Calculated properties

orthorhombic GeHf [Pnma] | r²SCAN | atomic volume 18 A^3/atom